DFT-r2SCAN predicts that LuCuGe (P6<sub>3</sub>mc) has a minimum optical phonon frequency ω<sub>min</sub> at the Γ point (imaginary modes negative) of 98.68 1/cm. PET-OMat-S (machine-learned potential) gives K2CdZnP2 (P-6m2) a minimum optical phonon frequency ω<sub>min</sub> at the Γ point (imaginary modes negative) of 48.81 1/cm.